When R-stacked bilayer MoS2 sliding from the AbA BcB to the AbA CaC configuration (biaxially strained by +2%, stacking written from the bottom layer up, anion sites capitalized) is calculated with optB86b-vdW (remark: not checked against measurements; this method probably binds layers somewhat too strongly), the interlayer adhesion energy is 24.80 meV/Å², the sliding activation barrier E_a is 16.75 meV per unit cell and the interlayer slip barrier per unit interface area is 1.860 meV/Å².
When a HfS2 monolayer on a polar single-layer CuBiP2S6 substrate (√3×√3 overlayer rotated by 30° on a 1×1 polar layer strained to match it, the polar layer's out-of-plane polarization pointing away from HfS2, which sits on the face lacking Cu) is calculated with rev-vdW-DF2 (remark: not checked against measurements; this method probably binds layers somewhat too strongly), the interlayer adhesion energy is 17.53 meV/Å².
When a 4-layer stack of H-MoTe2 in AbA BcB CaC BcB stacking (anion positions in capital letters, lowest atomic plane first) is calculated with rev-vdW-DF2 (remark: not checked against measurements; sensitive to the choice of valence shells), the interlayer binding energy per interface is 22.79 meV/Å².
When GaSe-type AlS in a parallel bilayer, interlayer slip from the AbbA BccB to the AbbA CaaC stacking (anion positions in capital letters, lowest atomic plane first) is calculated with rev-vdW-DF2 (remark: not checked against measurements; this method probably binds layers somewhat too strongly), the interlayer adhesion energy is 16.71 meV/Å², the sliding activation barrier E_a is 12.40 meV per unit cell and the interlayer slip barrier per unit interface area is 1.126 meV/Å².
When a stack of WSe2, MoSe2 and WSe2 (bottom to top) in AbA BaB AbA stacking (sites lettered from the bottom, anions in capitals, strained to a common lattice) is calculated with rev-vdW-DF2 (remark: not checked against measurements; sensitive to the choice of valence shells), the interlayer binding energy per interface is 23.05 meV/Å².
When a 4-layer stack of WSe2 in AbA BcB CbC BcB stacking (sites lettered from the bottom, anions in capitals) is calculated with rev-vdW-DF2 (remark: not checked against measurements; sensitive to the choice of valence shells), the interlayer binding energy per interface is 22.87 meV/Å².
We ran rev-vdW-DF2 on a 5-layer stack of WS2 in AbA CaC AcA CbC BcB stacking (sites lettered from the bottom, anions in capitals) (remark: not checked against measurements; this method probably binds layers somewhat too strongly) and found that its interlayer binding energy per interface is 22.71 meV/Å².
When a bilayer of α-In2Se3-type Al2Se3 (fourfold side down) on α-In2Se3-type Al2Se3 (fourfold side up) sliding from AcBbA BaAcB to AcBbA CbBaC stacking (anion positions in capital letters, lowest atomic plane first) is calculated with rev-vdW-DF2 (remark: not checked against measurements; sensitive to the choice of valence shells), the interlayer binding energy (in AcBbA CbBaC stacking) is 16.49 meV/Å² and the peak interlayer shear stress (out of AcBbA CbBaC stacking) is 296 MPa.
We ran rev-vdW-DF2 on few-layer MoSe2 (N = 4, stacking order AbA BcB AbA BcB) (anion positions in capital letters, lowest atomic plane first) (remark: not checked against measurements; sensitive to the choice of valence shells) and found that its interlayer binding energy per interface is 22.60 meV/Å².
We ran optB86b-vdW on a 6-layer stack of BN in Ab Ca Ab Ca Ab Bc stacking (sites lettered from the bottom, anions in capitals) (remark: not checked against measurements; this method probably binds layers somewhat too strongly) and found that its interlayer binding energy per interface is 25.67 meV/Å².
When a 3-layer stack of InSe in AbbA BccB AbbA stacking (sites lettered from the bottom, anions in capitals) is calculated with optB86b-vdW (remark: not checked against measurements; sensitive to the choice of valence shells), the interlayer binding energy per interface is 18.85 meV/Å².
We ran DFT-LDA on the SnSSe/PtSe2 heterobilayer (SnSSe on top, ordered Se-Sn-S from the bottom) under interlayer sliding from AbC AcB to AbC BaC stacking (site letters run upward, cations lowercase and anions uppercase, layers constrained to equal in-plane lattice constants) (remark: not checked against measurements; rough, as the gap is nearly or fully closed; the LDA lacks long-range dispersion) and found that its E_bind in the AbC BaC configuration is 13.03 meV/Å².
We ran rev-vdW-DF2 on a PtSe2 monolayer on a polar single-layer CuBiP2Se6 substrate (√3×√3-on-1×1 heterostructure, rotation angle θ = 30°, misfit strain in the polar layer, which is polarized toward the PtSe2 on its Cu-containing side) (remark: not checked against measurements; sensitive to the choice of valence shells) and found that its interlayer adhesion energy is 19.59 meV/Å² and its interlayer distance between facing atomic planes is 3.020 angstrom.
We ran rev-vdW-DF2 on two α-In2Se3-type In2Te3 layers, the upper one fourfold side up and the lower one fourfold side down, sliding from AbBcA BaCcB to AbBcA CbAaC stacking (anion positions in capital letters, lowest atomic plane first) (remark: not checked against measurements; a layer's own planes slip at some shifts, so it may keep its form only by symmetry; sensitive to the choice of valence shells) and found that its interlayer adhesion energy is 18.78 meV/Å².
We ran DFT-LDA on an antiparallel bilayer of CdI2-type ZnBr2 on SnSe2 sliding from AbC AcB to AbC BaC stacking (sites lettered from the bottom, anions in capitals, strained to a common lattice) (remark: not checked against measurements; the LDA lacks long-range dispersion) and found that its E_bind in the AbC AcB configuration is 8.92 meV/Å².